- TiNbN2 (P2/m), biaxial ε∥ = -0.8%, (001) plane: LDA volume 9.6 Å³ per atom
- ordered In0.6Ga0.4As (I-4m2): CHGNet 0.3.0 (machine-learned potential) volume 27.2 Å³ per atom